Computed values

- ZrTiN2 (P-6m2), (11-20) surface, 4.6 Å film: PBEsol work function 3.5 eV
- LaPd₂As₂(100) slab (I4/mmm, no. 139), d_slab = 8.5 Å: r2SCAN+SOC work function 3.9 eV
- Bi₂OS₂, Zn_Bi (4-fold site) in a sheet, 1 of 8 replaced: PBEsol (remark: doubtful) work function 5.4 eV
- TiSTe (P3m1), sheet, 1 layer: PBEsol work function 5.1 eV
- B1 YS(001) slab, d_slab = 21.8 Å: r2SCAN work function 2.3 eV
- Cu₂STe (P4mm, no. 99), freestanding sheet, layer count 1: LDA (remark: doubtful) work function 6.3 eV
- HfTiSi₄(010) slab (Amm2, no. 38), d_slab = 7.2 Å: PBEsol work function 4.3 eV
- NbP(110) slab (I4₁md, no. 109), d_slab = 5.9 Å: PBE work function 3.7 eV
- hexagonal VSi₂(0001) slab, d_slab = 6.3 Å: r2SCAN (remark: doubtful) work function 4.1 eV; vs experiment: VSi2 (P6222): work function = 3.2 eV (298 K)
- Hf₅ZrN₆(100) slab (C2/m, no. 12), d_slab = 13.5 Å: PBEsol work function 2.4 eV
- TaNbC(112̄0) slab (P3m1, no. 156), d_slab = 7.8 Å: optB88-vdW work function 3.8 eV
- HfTi2N3 (Immm), (001) surface, 13.9 Å film: PBE work function 3.2 eV
- Ag₂In₅(001) slab (C2/m, no. 12), d_slab = 21.3 Å: PBEsol work function 4.0 eV
- Sb2S3, I substituting for S (6-fold site) in a sheet, under -0.5% of biaxial strain in its plane, 3.7% I: PBE+D3 work function 4.5 eV
- FePd(112̄0) slab (R3̄m, no. 166), d_slab = 8.0 Å: PBEsol work function 4.6 eV
- Fe₂PtNi₉(0001) slab (P3̄m1, no. 164), d_slab = 6.2 Å: PBE work function 5.1 eV